film of strontium fluoride (110) on RbNdS2(10-14), lattice match 2 by r²SCAN+rVV10 with HSE06 band edges (remark: 4f levels left out) => band offset VBM(film) − VBM(substrate) -4.60 eV, band offset CBM(film) − CBM(substrate) 1.40 eV
gadolinium on an In2AsP(001) substrate by r²SCAN with HSE06 band edges (remark: this method failed a lab check: a barrier's change between two contacts on one III–V crystal; this method failed a lab check: a barrier's change between two nitrides or other such compounds on Si or Ge; 4f levels left out) => electron injection barrier -0.176 eV, hole injection barrier 0.927 eV
Tl2Ge2O7 [P21/c] by r²SCAN => effective hole mass mh* along the direction of largest mass 6.61 m_e, vertical energy spacing from the valence band edge to the next band below 0.27 eV, minimum splitting between the top two valence bands near the VBM 0.08 eV, energy separation between the VBM and the opposite-spin valence band edge 0.00 eV
monolayer MoS2 on In(101) by r²SCAN+rVV10 with HSE06 band edges (remark: this method failed a lab check: a barrier's change between two contacts, against spectra) => electron injection barrier 0.260 eV, hole injection barrier 1.82 eV
lithium chloride (100) on top of potassium hexachloroplatinate (111) by r²SCAN+rVV10 => ideal work of separation 0.242 J m-2, shortest interatomic distance across the interface 2.78 Å, interface dipole potential step ΔV 0.406 eV
lithium iodide (100) on top of cubic strontium zirconate (100) by r²SCAN+rVV10 => shortest interatomic distance across the interface 1.90 Å, interface dipole potential step ΔV 2.68 eV
ζ-Ta4C3 by r²SCAN => mass density 14.68 g/cm^3, ΔE vs. competing phases -2 meV per atom, cohesive energy 8.52 eV atom⁻¹, electronic density of states at the Fermi level N(EF) 0.20 per eV per atom
film of rhombohedral alumina(0001) on cadmium oxide (100) by r²SCAN+rVV10 with HSE06 band edges => band offset VBM(film) − VBM(substrate) -1.70 eV, band offset CBM(film) − CBM(substrate) 5.61 eV
diyttrium carbide (10-14) on top of lanthanum antimonide (100) by r²SCAN+rVV10 => ideal work of separation 1.12 J m-2, shortest interatomic distance across the interface 2.83 Å, interfacial contact potential -1.02 eV
strontium zinc oxide (001) on top of titanium dioxide (110) (P4_2/mnm) by r²SCAN+rVV10 => ideal work of separation 1.15 J m-2, shortest interatomic distance across the interface 1.90 Å, interface dipole potential step ΔV -1.84 eV
molybdenum(110) deposited on magnesium aluminate (110) by r²SCAN+rVV10 with HSE06 band edges (remark: this method failed a lab check: a barrier's change between two metals on one substrate) => electron injection barrier 3.04 eV, hole injection barrier 4.23 eV
tricopper silicide [P6_3/mmc] by r²SCAN => net magnetic moment μ 0.00 Bohr magnetons per atom
lead titanate/calcium stannate heterojunction, coherently strained to (001)-oriented TbScO3 by a dielectric-dependent hybrid with spin–orbit coupling (remark: this method failed a lab check: barrier for electrons) => band offset CBM(second layer) − CBM(first layer) 0.691 eV
aluminum nitride (11-20) on top of trigonal silica(10-10) by r²SCAN+rVV10 => shortest interatomic distance across the interface 1.74 Å
lead titanate/CaGe0.5Sn0.5O3 heterojunction, coherently strained to (001)-oriented NdGaO3 by a dielectric-dependent hybrid with spin–orbit coupling => band offset VBM(first layer) − VBM(second layer) 1.89 eV, calculated Eg(first layer) 2.31 eV, calculated Eg(second layer) 4.80 eV
P-3m1 MgCl2(0001) on F-43m InAs(110) by r²SCAN+rVV10 => ideal work of separation 0.150 J m-2, shortest interatomic distance across the interface 3.47 Å, interface dipole potential step ΔV -0.0986 eV
film of sodium magnesium fluoride (010) on InGa3N4(010) [wurtzite (11-20)] by r²SCAN+rVV10 with HSE06 band edges => band offset VBM(film) − VBM(substrate) -4.02 eV, band offset CBM(film) − CBM(substrate) 3.40 eV
film of cadmium fluoride (110) on magnesium fluoride (100), lattice match 2 by r²SCAN+rVV10 with HSE06 band edges => band offset VBM(film) − VBM(substrate) 0.858 eV, band offset CBM(film) − CBM(substrate) -3.55 eV
film of barium sulfide (100) on cubic zirconia(111) by r²SCAN+rVV10 with HSE06 band edges => band offset VBM(film) − VBM(substrate) 1.58 eV, band offset CBM(film) − CBM(substrate) -0.346 eV
Fm-3m Au(100) on P-6m2 InSe(0001) by r²SCAN+rVV10 with HSE06 band edges (remark: this method failed a lab check: a barrier's change between two metals on one substrate) => electron injection barrier -0.0215 eV, hole injection barrier 1.12 eV
TmNi2OsBe2 [Cmmm], species: Mg, start: crystal by LDA => weight gain in the first step of magnesium uptake 4.4 %
molybdenum diselenide monolayer contacted by niobium diselenide by r²SCAN+rVV10 => unrelaxed work of separation W_sep 0.309 J m-2, interfacial spacing 3.40 Å, contact work function 5.81 eV, vacuum level change (sheet-covered minus bare surface) -0.337 eV
Fm-3m PbTe(100) on P213 RuSi(110), fit 3 by r²SCAN+rVV10 => ideal work of separation 1.30 J m-2, shortest interatomic distance across the interface 2.53 Å, interface dipole potential step ΔV -1.51 eV
Pa-3 PdAs2(100) on Pm-3m BaSnO3(110), fit 3 by r²SCAN+rVV10 with HSE06 band edges (remark: this method failed a lab check: a barrier's change between two metals on one substrate) => electron injection barrier -0.522 eV, hole injection barrier 3.11 eV
I4/mcm Ta2B(101) on Pnma YScO3(001) by r²SCAN+rVV10 => shortest interatomic distance across the interface 1.97 Å, interface dipole potential step ΔV 0.905 eV
film of arsenic telluride (001) on arsenic trisulfide (010) by r²SCAN+rVV10 with HSE06 band edges => band offset VBM(film) − VBM(substrate) 1.39 eV, band offset CBM(film) − CBM(substrate) -0.654 eV
Fm-3m PbF2(110) on Cmc21 BaZnF4(010) by r²SCAN+rVV10 => ideal work of separation 0.784 J m-2, shortest interatomic distance across the interface 2.47 Å, interface dipole potential step ΔV -0.547 eV
lead on an indium arsenide (001) substrate by r²SCAN with HSE06 band edges (remark: this method failed a lab check: a barrier's change between two contacts on one III–V crystal; this method failed a lab check: a barrier's change between two nitrides or other such compounds on Si or Ge) => electron injection barrier -0.166 eV, hole injection barrier 0.415 eV
ZnGa2GeP4 [I-42m], (211) surface by r²SCAN => E_surf 0.98 J m-2
MoB-type tungsten monoboride by r²SCAN => mass density 15.63 g/cm^3, ΔE vs. competing phases -62 meV per atom, cohesive energy 7.46 eV atom⁻¹, electronic density of states at the Fermi level N(EF) 0.28 per eV per atom; vs measured: density = 16 g/cm³ (tetragonal, X-ray density), cohesive energy = 7.73 eV per atom (tetragonal, atomization energy from thermochemical data at 298 K)
Yb3Ge5 on a silicon(111) substrate by r²SCAN with HSE06 band edges => electron injection barrier 0.266 eV, hole injection barrier 0.853 eV
Ga0.125In0.875As/In0.1875Al0.8125As0.4375Sb0.5625 heterojunction, coherently strained to (001)-oriented In0.625Al0.375As by HSE06 with spin–orbit coupling => band offset CBM(second layer) − CBM(first layer) 1.17 eV, band offset VBM(first layer) − VBM(second layer) -0.0740 eV, calculated Eg(first layer) 0.362 eV, calculated Eg(second layer) 1.46 eV